DFT results

Task: estimate the HSE06 ΔSCF on r2SCAN+rVV10 geometries result for a surface Si atom (bonded to 3 Si, and to Br of the adsorbate; 0.3 Å below the adsorbate-free surface's top heavy atom) beside reacted SiBr4 (split into Br3Si (on Si) and Br (on Si)) on bare Si(100), with buckled dimers (p(2×2)) (coverage 0.85 per nm²) (remark: its lab check passed, but had no case like this; other products may be lower).
Answer: Si 2p3/2 binding energy (referenced to the vacuum level of the adsorbate-free surface, calibrated to one measured line) 105.10 eV and silicon 2p3/2 core-electron binding energy shift (ΔCEBE) from the same level in the substrate 0.81 eV

Q: What does ωB97M(2)//PBE0-D3(BJ) give for the gas-phase reaction Ru(acac)2(cod) + H2 → RuH(acac)(cod) + Hacac (acac: acetylacetonato, cod: 1,5-cyclooctadiene) (remark: not checked against measurements)?
A: The ΔH_298K for the reaction is 83.9 kJ mol⁻¹.

Task: estimate the transition-state theory on HSE06-D3(BJ)//r2SCAN+rVV10 with a ωB97M-V cluster correction result for the etch step (*GeH)(*Si)2SiF + HF(g) → (*Si)2SiF2 + *GeH2 (HF breaking the Si-Ge dimer bond) on Si0.5Ge0.5(100)-(2×1), with one H on each dimer atom (at the Si that starts bonded to F at 1.62, Si at 2.35, Si at 2.36 and Ge at 2.46 Å, whose 2.46 Å bond breaks, 1.22 nm² cell) (remark: r2SCAN+rVV10 missed its lab check on barriers; one random arrangement of the alloy).
Answer: log10 of the forward rate per vacant site (s⁻¹) from the gas at a reactant partial pressure of 1 Torr and 25 °C -15.5, log10 of the forward rate per vacant site (s⁻¹) from the gas at a reactant partial pressure of 1 Torr and 250 °C -7.4, log10 of the forward rate per vacant site (s⁻¹) from the gas at a reactant partial pressure of 1 Torr and 600 °C -3.0, log10(k/s⁻¹) for barrier crossing from the adsorbed state at 25 °C -11.0, log10(k/s⁻¹) for barrier crossing from the adsorbed state at 250 °C -0.8 and log10(k/s⁻¹) for barrier crossing from the adsorbed state at 600 °C 4.6

Task: estimate the r2SCAN+rVV10 result for the reaction Ru(tmm)(CO)3 → Ru(tmm)(CO)2* + CO* (Ru(tmm)(CO)3 = tricarbonyl(trimethylenemethane)ruthenium) at a full inhibitor layer of thiophene (bound by thiophene → C4H4S*; 2.5 per nm²) on bare Ru(0001) (1.57 nm² cell) (remark: an unconfirmed saddle).
Answer: d_short(Ru-C) of the reacting pairs at the TS 2.44 Å, longer of the two reacting Ru-C distances at the TS 2.58 Å and transition-state Ru–Ru distance between the reacting atoms 4.00 Å

Task: estimate the r2SCAN + harmonic transition-state theory result for a Si dangling bond (backed by three Si) near the interface of HfO2/SiO2 on Si(001) (0.6 Å into the Si from interface 4, the lower (001) face of Si against SiO2, total charge 0, reaction: Si-F + H2O → Si-OH + HF) (remark: one path at one site in one model; only H's modes are counted, with one too many at the saddle; no tunnelling; not checked against measurements).
Answer: forward kinetic isotope effect, k_H/k_D, at 125 °C 1.7, forward kinetic isotope effect, k_H/k_D, at 400 °C 1.4, factor by which the reverse reaction is faster with hydrogen than with deuterium at 125 °C 1.3 and factor by which the reverse reaction is faster with hydrogen than with deuterium at 400 °C 1.2

Q: What does harmonic transition-state theory on RPBE//rev-vdW-DF2 give for the dissociation of adsorbed Cp into adsorbed cyclo[CCHCHCHCH] and an adsorbed H atom on Rh(111)?
A: The log10 of the forward rate constant in s⁻¹ at 200 °C is 2.3, the log10 of the forward rate constant in s⁻¹ at 300 °C is 4.2, the log10 of the forward rate constant in s⁻¹ at 400 °C is 5.6 and the log10 of the reverse rate constant in s⁻¹ at 300 °C, per site at unit coverages is 9.4.

Q: What does HSE06-D3(BJ)//r2SCAN+rVV10 give for the reaction MoOF3* + H2 → MoHOF2* + HF on SiOCH-like methylated a-SiO2 (2.8 Si-CH3/nm², 1.4 OH/nm²) after MoOF4 has reacted with surface O-H to give surface O-MoOF3 and release HF (1.45 nm² cell) (remark: not checked against measurements; one patch of a glass that a learned potential made; the reference surface relaxed to a lower form; the slab may have a lower form)?
A: The barrier height measured from the adsorbed state is 1.60 eV, the saddle-point energy relative to the isolated reactants is 1.49 eV, the reaction energy from the separated reactants to the adsorbed products is 0.48 eV, the reaction energy to the fully separated products, referenced to the separated reactants is 1.01 eV and the gaseous product desorption energy is 0.53 eV.

Task: estimate the r2SCAN result for Al3Sc (Pm-3m) (L12 structure, in tension along [111], other stresses relaxed).
Answer: volume strain ε_V in tension at ε = 15% 12.0 %, volume strain ε_V in tension at ε = 17.5% 14.0 %, volume strain ε_V in tension at ε = 20% 16.2 %, volume strain ε_V in tension at ε = 22.5% 18.3 % and volume strain ε_V in tension at ε = 25% 20.6 %

Q: What does HSE06 on r2SCAN geometries give for an In atom (bonded to 5 O; to 4 O without the defect; 3.04 Å from the defect) at an O vacancy (charge +2; the missing O was bonded to 2 In and 1 Ga; nearest metals In at 2.3 Å, Ga at 2.9 Å, In at 3.0 Å, Ga at 3.7 Å and Ga at 3.8 Å) in a-InGaZnO4 (remark: such values missed their lab check, which had only other elements; a learned potential made the glass)?
A: The ¹¹⁵In quadrupolar coupling constant C_Q is 264 MHz.

Task: estimate the RPBE//r2SCAN+rVV10 result for the reaction N(g) → N(surface) on initially clean Cu(100) after adsorption of 3.9 N atoms per nm² (1.01 nm² cell) (remark: r2SCAN+rVV10 missed its lab check).
Answer: coverage-averaged reaction energy, 0 → this coverage -4.21 eV

Task: estimate the LAK on r2SCAN geometries result for an H atom (of a hydroxyl; nearest O at 1.010 and 1.58 Å; its O has Ga at 1.85 Å (which has 4 O), Zn at 1.97 Å (4 O)) at interstitial H (charge -1; as a hydroxyl; nearest metals Zn at 2.4 Å, Ga at 2.4 Å, Zn at 2.4 Å, Zn at 2.7 Å and Zn at 2.7 Å) in amorphous Ga-Zn oxide (Ga:Zn = 1:2) (remark: such values missed their lab check, which had only other elements; a learned potential made the glass; metals trap two of the electrons, and in HSE06 such forms are almost never as stable as charge +1).
Answer: C_Q(²H) 0.161 MHz and EFG asymmetry parameter η 0.10

Task: estimate the ωB97M-V/SMD//B3LYP-D4 result for water-induced Ta–N bond breaking at an oxidized tantalum nitride surface under aqueous conditions (cluster model: TaO(OH)2-NHTaO(OH)2) (3 further explicit waters, in pure water, hydrolysis) (remark: this method missed its lab check; the change with temperature is unreliable; the metal has fewer neighbors than in many solids, so may react far more easily than its film; the metal may hold too few waters; ωB97M-V's barriers on metals are below measured ones; forms with a further bridge, which can be much lower, were left out).
Answer: free energy of activation ΔG_act (80 °C, max. rise from reactants or any prior minimum) 43.8 kJ mol⁻¹, lg(k/s⁻¹) per bond from Eyring theory in pure H2O at 80 °C 6.4, free energy of activation ΔG_act (160 °C, max. rise from reactants or any prior minimum) 43.9 kJ mol⁻¹ and lg(k/s⁻¹) per bond from Eyring theory in pure H2O at 160 °C 7.7

Q: What does r2SCAN+rVV10 give for wz-AlN:B,Gd with 8.33% B and 8.33% Gd as percentages of all cation sites (stress-free, one quasi-random Al40B4Gd4N48 cell, single domain) (remark: not checked against measurements)?
A: The piezoelectric tensor component e33 is 1.70 C/m2, the piezoelectric tensor component e31 is -0.45 C/m2, the piezoelectric tensor component e15 is -0.33 C/m2 and the effective piezoelectric stress coefficient e31,f of a clamped film is -1.07 C/m2.

Q: What does PBE0-D3(BJ)//ωB97X-D3(BJ) give for the fragmentation of an isolated RuCl2(CO)3 molecule into RuCl2(CO)2⁻ and CO upon electron attachment (remark: not checked against measurements)?
A: The 0 K thermochemical limit for the reaction is -1.78 eV.

Q: What does optB88-vdW//rev-vdW-DF2 give for the reaction CH3CH* + O* → CH3C* + OH* on Mo(321) (remark: not checked against measurements)?
A: The ΔE of reaction with adsorbates at infinite separation is 0.00 eV.

Q: What does ωB97M-V/SMD//B3LYP-D4 give for Si–O bond cleavage in SiH2(OSiH3)–OSiH3 (HSQ cluster model) by H2O in aqueous solution (3 further explicit waters, in pure water, associative path) (remark: this method missed its lab check)?
A: The free energy of activation ΔG_act (25 °C, max. rise from reactants or any prior minimum) is 76.1 kJ mol⁻¹ and the lg(k/s⁻¹) per bond from Eyring theory in pure H2O at 25 °C is -0.5.

Q: What does r2SCAN+rVV10 give for single Cl adatom on a freestanding 1T-ZrSe2 monolayer (remark: such values missed their lab check)?
A: The (-/+) charge transition level above the VBM is 0.11 eV, the (-/+) charge transition level below the CBM is 0.73 eV and the (+1/-1) transition level referenced to vacuum is -5.88 eV.

Task: estimate the r2SCAN result for an O atom (of a hydroxyl; neighbours Zn at 2.08 Å (which has 4 O), Zn at 2.08 Å (4 O), Zn at 2.23 Å (4 O); H at 0.971 Å; 0.97 Å from the defect) at interstitial H (charge +1; as a hydroxyl; nearest metals Zn at 2.5 Å, Zn at 2.6 Å, Zn at 2.6 Å, Zn at 2.7 Å and Zn at 2.7 Å) in amorphous In-Zn oxide (In:Zn = 1:1) (remark: such values missed their lab check; a learned potential made the glass; the structure isn't a minimum in HSE06; includes a lasting rearrangement of the glass).
Answer: ¹⁷O NMR quadrupolar coupling parameter C_Q -5.64 MHz and EFG asymmetry parameter η 0.39

Q: What does B3LYP-D4/C-PCM give for the aqueous oxidation of the Si-Si bond of SiF-Si under the dimer of a nine-atom cage cut from Si(100) and capped with H (a cluster model of silicon) by peracetic acid (3 further explicit waters, etchant at 1 mol/L, multistep oxidation) (remark: this method missed its lab check)?
A: The ΔG at 25 °C from the lower to the upper of the two points defining the ωB97M-V barrier is 69.8 kJ mol⁻¹.

Q: What does HSE06 (relaxed in HSE06) give for an interstitially incorporated H2 molecule in amorphous indium-zinc oxide (In:Zn molar ratio of 5:1) (mean over sites beside voids) (remark: a learned potential made the glass; not checked against measurements)?
A: The minimum energy barrier for a single hop from H2 to one H on a metal atom plus a hydroxyl, charge 0 is 0.71 eV and the minimum energy barrier for one H2 hop to another site at charge 0 is 0.85 eV.

Q: What does CCSD(T)//ωB97X-D3(BJ) give for the gas-phase reaction Al(CH3)3 + cyclo[NHSiH2NHSiH2] → Al(cyclo[NSiH2NHSiH2])(CH3)2 + CH4 (second reactant: a molecular model of a silazane ring of two Si; surface modeled: silicon nitride) (remark: not checked against measurements; a structure keeps a stray imaginary mode)?
A: The activation enthalpy at 298 K relative to the separated reactants on the singlet surface is 6.0 kJ mol⁻¹.

Q: What does RPBE give for Mo on Cu's site in CuAl2 (I4/mcm) (remark: not checked against measurements)?
A: The formation energy relative to the most stable Mo site in the extreme Cu-rich limit, where a native defect has zero formation energy is 0.74 eV, the formation energy relative to the most stable Mo site in the extreme Al-rich limit, where a native defect has zero formation energy is 0.00 eV and the defect formation energy relative to the lowest-energy Mo site, with chemical potentials halfway between their extremes is 0.17 eV.

Task: estimate the r2SCAN+SOC result for MgOs3B4 (Cmcm) (r2SCAN structure, axes a < c < b).
Answer: a-axis ρ₀λ figure of merit in the constant-mean-free-path approximation 16.5 ×10⁻¹⁶ Ω m², product of bulk resistivity and electron mean free path for current along b, with constant mean free path 51.8 ×10⁻¹⁶ Ω m², ρ₀λ product along c (constant mean free path approximation) 11.2 ×10⁻¹⁶ Ω m² and ρ_0λ from the directionally averaged conductivity in the constant-mean-free-path approximation 17.7 ×10⁻¹⁶ Ω m²

Q: What does r2SCAN give for the Ru adatom on Os2Al3-structured Ru2Al3(110) with mixed Al–Ru termination (ideal cut) (remark: not checked against measurements; its lowest form is Ru on Al's site plus Al adatom; uses lower magnetic states in which it wasn't relaxed; this ideal face wouldn't be stable in equilibrium)?
A: The Vineyard attempt frequency along [-110] is 2.7 THz and the unstable-mode frequency at the saddle point, [-110] hop (magnitude) is 1.7 THz.

Q: What does HSE06 give for an interstitial aluminum atom in monoclinic As2Te3 (remark: this charge state isn't settled)?
A: The nearest-neighbour distance d_NN of Al (neighbour: Te), charge +3 is 2.66 Å and the nearest-neighbour distance d_NN of Al (neighbour: Te), charge +1 is 2.68 Å.

Q: What does r2SCAN+rVV10 give for tetragonal (P42/nmc) Hf0.5Zr0.5O2 with La on 3.12% of the cation sites, Y on 3.12% of the cation sites and compensating vacancies on 1.56% of the O sites (stress-free, one quasi-random Hf15Zr15LaYO63 cell) (remark: the tetragonal cell is distorted, and is tetragonal only on average)?
A: The CN_eff(Y) is 7.5, the mean bond distance of Y to its bonded neighbours is 2.320 Å, the CN_eff(O) is 3.3 and the mean bond distance of O to its bonded neighbours is 2.147 Å.

Task: estimate the ωB97M-V//ωB97X-D3(BJ) result for gas-phase Ru–O bond cleavage in RuO⁻ yielding Ru⁻ + O (remark: not checked against measurements; an atom's spin-orbit lowering may be too small).
Answer: 0 K dissociation energy 5.03 eV

Task: estimate the rev-vdW-DF2 result for the RhAl(110) slab with one Sn atom substituted at the Rh site 2.3 Å below its Al/Rh-terminated surface (remark: this method missed its lab check on pure metals; metastable, as a structure with a displaced host atom lies over 1 eV lower).
Answer: substitution energy referenced to solid α-Sn and solid Rh 3.32 eV and segregation energy ΔE_seg referenced to a like site 4.3 Å beneath the surface (negative values favour this site) -1.11 eV

Q: What does r2SCAN-D4//ωB97X-D3(BJ) give for the formation of the AsF2⁺/O⁻ ion pair in electron collisions with free AsOF2 molecules (remark: not checked against measurements)?
A: The 0 K thermochemical limit for the reaction is 11.27 eV.

Task: estimate the ωB97M-V/C-PCM//B3LYP-D4 with no outer waters and a literature proton hydration energy result for the aqueous half-reaction [VOCl2(H2O)3]⁺ + e⁻ ⇌ [VOCl2(H2O)3] (remark: the same calculation in ωB97M-V/SMD missed its lab check).
Answer: standard redox potential (vs. SHE) 2.61 V

Q: What does TASK on r2SCAN geometries give for N-substituted 4H-SiC (P63mc, dopant concentration 7.6×10²⁰ cm⁻³, 1.56% of Si positions) (periodic array of neutral dopants, site beside 4 C (quasi-cubic), at the undoped r2SCAN lattice, site symmetry m, no spin-orbit coupling) (remark: not checked against measurements; another form is close in energy, and other methods may prefer it)?
A: The percentage contribution of nitrogen to the conduction band minimum (CBM) is 1.9 % and the minority-minus-majority spin splitting of the conduction band minimum (CBM) is 0.020 eV.

Q: What does ωB97M-V//r2SCAN+rVV10 give for the reaction Zr* + 4 F* + 3 SiBr4(g) → Zr vacancy + ZrFBr3(g) + 3 SiFBr3(g) at a top Zr atom (originally bonded to 6 F) on β-ZrF4 (100) facet (1.54 nm² cell) (remark: r2SCAN+rVV10 missed its lab check on which materials etch)?
A: The overall reaction energy per atom removed is 2.53 eV.